DFT results

compound  space group  case  method  (+1/0) defect level above the top of the valence band [eV]  (+1/0) defect level below the bottom of the conduction band [eV]  (0/-1) defect level above the top of the valence band [eV]  (0/-1) defect level below the bottom of the conduction band [eV]
Cs2LiAl3F12  #166  V_{F}, Wyckoff position 18h (0.14, 0.86, 0.93)  r2SCAN with HSE06 band edges  7.41  2.20  8.38  1.24